amorphous InGaZnO4 of low density (4.75 g/cm³), O atom (bonded to 1 In and 2 Ga; 2.99 Å from the defect) at interstitial H (charge +1; as a hydroxyl; nearest metals Ga at 2.4 Å, Zn at 2.6 Å, Ga at 3.2 Å, In at 3.2 Å and Ga at 3.4 Å) by r2SCAN meta-GGA (remark: not checked against measurements; a learned potential made the glass; includes a lasting rearrangement of the glass; without the cell's charged background, about 0.2 eV higher per unit of positive charge; with the core hole its sign may differ) → O 1s binding energy shift in the initial-state approximation, relative to the O mean in the pristine film -0.09 eV, O 1s binding energy shift in the initial-state approximation, relative to the same atom without the defect 0.17 eV